Computed values

PaCrBa2S6 (P2_1/c); DFT-r2SCAN; Curie Weiss temperature -88 K
Al3Cu2MnTi3 (P-62m); DFT-r2SCAN; quadrupole coupling size (Mn) 21.3 MHz; highest NQR line (Mn) 6.40 MHz; field gradient Vzz (Cu) -0.13 ×10²¹ V/m²; field gradient's asymmetry (Cu) 0.00; quadrupole coupling size (Cu) 0.669 MHz; highest NQR line (Cu) 0.335 MHz
SrSbO2I (Cmcm); r2SCAN shifted to the HSE06 gap; refractive index at 589 nm (along a) 2.19; refractive index at 589 nm (along b) 2.12; refractive index at 589 nm (along c) 2.21
GaVNb (Imma); r2SCAN+SOC; magnetic anisotropy constant 0.026 MJ/m³; magnetic anisotropy energy 0.0073 meV per magnetic atom
Al7Cu16Ho6 (Fm-3m); DFT-r2SCAN; volume 15.7 Å³ per atom
Bi2(AsO5)(OH) (Cm); r2SCAN shifted to the HSE06 gap+SOC; onset of direct absorption at 1 per μm 4.17 eV; computed onset above band gap 1.08 eV; onset of direct absorption at 10 per μm 4.53 eV; direct absorption at 589 nm 0.00 per μm; efficiency of an ideal solar cell 0.5 μm thick by direct absorption 0.0 %
Zn4Co (I4/m); DFT-r2SCAN; bulk modulus 121 GPa
Rb2Sc2ZrTe6 (C2/m); r2SCAN+rVV10; volume 35.6 Å³ per atom
MnBiRbI6 (P312); r2SCAN+U+rVV10; mean Bader basin volume (Rb) 30.3 Å³; mean Bader basin volume (Bi) 24.6 Å³; mean Bader basin volume (Mn) 13.8 Å³; mean Bader basin volume (I) 53.2 Å³
Cu4Er3Si4 (Immm); DFT-r2SCAN; mean interband ε2 from 800 to 2500 nm 19
C9H7ClN2 (P-1); r2SCAN+rVV10; electrons per atom (filled shells, Cl 3p) 5.1; band centre from the valence band top (filled shells, Cl 3p) -2.97 eV
Ga6TaHf (P4/mmm); DFT-r2SCAN; field gradient Vzz (Hf) -2.67 ×10²¹ V/m²; field gradient's asymmetry (Hf) 0.00; quadrupole coupling size (Hf) 217 MHz; highest NQR line (Hf) 46.6 MHz; field gradient Vzz (Ta) -16.2 ×10²¹ V/m²; field gradient's asymmetry (Ta) 0.00